Simulation summary

Experimentally, unstrained SrTiO3 (cubic perovskite, Pm-3m) has a smallest direct gap of 3.75 eV. Within GGA-PBEsol, tausonite (SrTiO3) (biaxially strained by +1.5% in the (111) plane) is found to have a computed smallest direct gap of 2.006 eV.

Experimentally, Al2S3 (P61) has a band gap of 4.1 eV. Within r²SCAN, Al2S3 (R-3) is found to have a computed smallest direct gap of 2.891 eV.

Within AM05, cubic SrF2 (Fm-3m) is found to have a computed smallest direct gap of 7.052 eV.

K2TaNbO6 (R3m) was studied in GGA-PBEsol, where its computed smallest direct gap equals 1.972 eV.

Cs2NaBr3 (P-3m1) (in the unit cell of Cs2NaCl3) was studied in HSE06@PBE, where its computed smallest direct gap equals 5.494 eV.

When MgO (Fm-3m) is measured, the band gap is 7.7 eV (approximate). Within GLLB-SC, MgO (Fm-3m) is found to have a computed smallest direct gap of 8.276 eV.

GeSi2O6 (C2) (biaxially strained by -2.25% in the (100) plane) was studied in HSE06@PBE, where its computed smallest direct gap equals 6.476 eV.

Sr3HfTi2O9 (P4/mmm) (biaxially strained by +1% in the (100) plane) was studied in HSE, where its computed smallest direct gap equals 3.492 eV.

Within vdW-DF-cx, PbGeO2 (Cm) is found to have a computed smallest direct gap of 1.335 eV.

A sheet of In2Ga2SSe3 (+2.4% biaxial strain in its plane) was studied in r²SCAN, where its computed smallest direct gap equals 1.690 eV.

Within HSE06@PBE, K4ZnP2 (R-3m) (biaxially strained by +0.5% in the (0001) plane) is found to have a computed smallest direct gap of 1.621 eV.

BaHF (F-43m) was studied in HSE06@PBE, where its computed smallest direct gap equals 4.929 eV.

Within vdW-DF, Ba2SrTi3O9 (P4mm) (biaxially strained by +1.6% in the (001) plane) is found to have a computed smallest direct gap of 2.041 eV.

Cd2ZnTe3 (Cmc21) was studied in PBE0@PBE, where its computed smallest direct gap equals 2.322 eV.

Within GGA-PBEsol, Bi2O2Se (I4/mmm) (biaxially strained by -0.8% in the (001) plane) is found to have a computed smallest direct gap of 1.552 eV.

Within GLLB-SC, Ga2AlP2Sb (Imm2) is found to have a computed smallest direct gap of 1.447 eV.